Task: estimate the HSE result for a pair made of a missing O atom and an Al atom occupying a Zn lattice site in IGZO (InGaZnO<sub>4</sub>) (P2/m) (cations ordered, O site, first shell of 2 Ga + 2 Zn with mean distance 2.03 Å, m<sub>tot</sub> = 1 μB at q = +2 and 0 μB at q = +1, metastable (not lowest-energy) state at q = +2) (remark: one charge is never the lowest (negative U); the pair isn't bound at some charges).
Answer: mass-weighted lattice relaxation ΔQ between the +2 and +1 charge states 4.94 amu^½ Å and max. atomic displacement, +2/+1 0.27 Å

Task: estimate the HISS result for a Cr atom occupying a Si lattice site in 4H-silicon carbide (P6<sub>3</sub>mc) (k configuration on the Si sublattice, M(q = 0) = 2 μ_B, M(q = -1) = 3 μ_B).
Answer: mass-weighted lattice relaxation ΔQ between the 0 and -1 charge states 0.80 amu^½ Å and max. atomic displacement, 0/-1 0.11 Å

Task: estimate the r²SCAN result for a Mo atom occupying an In lattice site in bixbyite indium oxide (6-fold O-coordinated In site, mean distance 2.19 Å, total magnetic moment 1 μB for q = +2 and 2 μB for q = +1, metastable configuration for q = +2).
Answer: mass-weighted lattice relaxation ΔQ between the +2 and +1 charge states 1.32 amu^½ Å and max. atomic displacement, +2/+1 0.11 Å

Task: estimate the HISS result for a F atom occupying an O lattice site in alpha-quartz silica (net magnetization 0 μB (q = +1), 1 μB (q = 0)) (remark: one charge is never the lowest (negative U)).
Answer: mass-weighted lattice relaxation ΔQ between the +1 and 0 charge states 6.12 amu^½ Å and max. atomic displacement, +1/0 0.93 Å

Task: estimate the r²SCAN result for a Ru atom occupying a Hf lattice site in m-hafnium oxide (total magnetic moment 1 μB for q = -3 and 0 μB for q = -4, metastable configuration at q = -3) (remark: one charge is never the lowest (negative U)).
Answer: mass-weighted lattice relaxation ΔQ between the -3 and -4 charge states 9.19 amu^½ Å and max. atomic displacement, -3/-4 0.93 Å

Q: What does DD-r²SCAN give for an As atom occupying a Si lattice site in β-silicon nitride (net magnetization 0 μB (q = +1), 1 μB (q = 0)) (remark: one charge is never the lowest (negative U))?
A: The mass-weighted lattice relaxation ΔQ between the +1 and 0 charge states is 2.10 amu^½ Å and the max. atomic displacement, +1/0 is 0.23 Å.

Q: What does HISS give for the In–vacancy pair in silicon (Si) (net magnetization 2 μB (q = -1), 1 μB (q = -2)) (remark: it has rearranged away from the named sites; the spin is unsure)?
A: The mass-weighted lattice relaxation ΔQ between the -1 and -2 charge states is 2.19 amu^½ Å and the max. atomic displacement, -1/-2 is 0.18 Å.

Task: estimate the DD-r²SCAN result for a Pt atom occupying a Si lattice site in zinc-blende SiGe (ordered alloy, total magnetic moment 1 μB for q = -1 and 0 μB for q = -2) (remark: the same atoms are lower as another defect; the spin is unsure).
Answer: mass-weighted lattice relaxation ΔQ between the -1 and -2 charge states 3.08 amu^½ Å and max. atomic displacement, -1/-2 0.15 Å